DFT results

| formula | space group | system | functional | remark | result |
|---|---|---|---|---|---|
| orthorhombic YInO3 | - | +1.6% (010) biaxial strain, out-of-plane dimension fixed | PBEsol | - | lowest optical phonon frequency at Γ (imaginary shown as negative) -37.20 cm⁻¹; average high-frequency dielectric constant 4.739; long-wavelength refractive index n_∞ averaged over polarisation directions 2.177 |
| Mg2Pd | I4/mcm | - | PBEsol | - | compression modulus 65 GPa |
| Fr2PdPtH4 | Amm2 | - | PBEsol+SOC | - | density of states within about 0.4 eV of the Fermi energy 0.079 states/eV per atom |
| MnTl12 | Im-3 | - | SevenNet-l3i5 (machine-learned potential) | - | lowest optical phonon frequency at Γ (imaginary shown as negative) 14.07 cm⁻¹ |
| γ-TiCu | - | +2.4% (100) biaxial strain, out-of-plane dimension fixed | r2SCAN | without LO-TO splitting | highest Γ-point phonon frequency 291 cm⁻¹ |
| Ca3SrNb2O9 | P-3m1 | - | HSE06 | - | calculated energy band gap 4.49 eV |
| CuAgTe4O10 | P-1 | - | HSE06+D3(BJ) | - | heat of formation -0.80 eV atom⁻¹ |
| CGeSi | C2/m | - | vdW-DF-cx | doubtful: it includes the strain energy of another functional's geometry | heat of formation 0.39 eV atom⁻¹ |
| HfNb2Mn3 | P4/mmm | - | r2SCAN | - | lowest optical phonon frequency at Γ (imaginary shown as negative) 80.23 cm⁻¹ |
| Ni8Li3Cu | P-3m1 | - | PET-OMat-S (machine-learned potential) | - | compression modulus 125 GPa |
| Ag2Au | I4/mmm | +3% biaxial strain in the (001) plane | LDA | doubtful | E_strained − E_unstrained 3.927 meV/atom |
| RbAgS | P63/mmc | - | PBEsol | - | heat of formation -0.66 eV atom⁻¹ |
| Pb2Fe2OS2F2 | I4/mmm | at 4 GPa | PET-OMat-S (machine-learned potential) | without LO-TO splitting | highest Γ-point phonon frequency 558 cm⁻¹ |
| ordered AlP0.4As0.4Sb0.2 | Imm2 | - | PET-OMAD-S (machine-learned potential) | - | lowest optical phonon frequency at Γ (imaginary shown as negative) 62.54 cm⁻¹; directionally averaged lattice thermal conductivity κ_L at 300 K 21.95 W/m-K; mean κ_lat of the monoisotopic crystal at T = 300 K 22.09 W/m-K |
| HfTiAg | P4/nmm | - | optB88-vdW | - | heat of formation -0.07 eV atom⁻¹ |
| Ti3Ge | Pm-3n | - | r2SCAN | - | Voigt-Reuss-Hill Poisson ratio ν_VRH 0.304; aggregate compressional wave velocity V_P 6.142 km/s; isotropic aggregate V_S 3.257 km/s; Debye temperature (elastic) 430.3 K |
| Cs2MgPbTe4 | I-42m | - | PET-OMAD-S (machine-learned potential) | - | heat of formation -0.68 eV atom⁻¹ |
| LaHSe2 | P21/m | - | SevenNet-0 (machine-learned potential) | doubtful: the cell is unstable against strain in DFT | compression modulus 26 GPa |
| CdAs2 | I4122 | -4.5% equibiaxial strain in (110) | LDA | - | E_strained − E_unstrained 38.66 meV/atom; mean biaxial stress (tension positive) -6.118 GPa |
| CsTaTeO6 | P312 | - | r2SCAN | - | lowest optical phonon frequency at Γ (imaginary shown as negative) 52.77 cm⁻¹; average high-frequency dielectric constant 3.132; long-wavelength refractive index n_∞ averaged over polarisation directions 1.770; optical anisotropy Δn (n_e − n_o) -0.289 |
| Hf3STe4Se | P1 | - | r2SCAN+D3(BJ)+SOC | doubtful: it includes the strain energy of another functional's geometry | ΔH_mix relative to Hf3SSe5 (R3) and Hf3STe5 (R3) 4.496 meV/atom |
| Sr2TeI2 | P-3m1 | -1% biaxial strain in the (0001) plane | HSE06+D3 | - | calculated min. direct gap 4.050 eV; E_strained − E_unstrained 1.073 meV/atom; mean biaxial stress (tension positive) -0.378 GPa |
| RbGaH4 | F-43m | +1% equibiaxial strain in (111) | r2SCAN+D3(BJ)-ATM | - | calculated min. direct gap 5.308 eV |
| Pb3Cd2S2Se3 | R3m | - | PET-OMat-S (machine-learned potential) | - | average volume per atom 26.2 Å3/atom |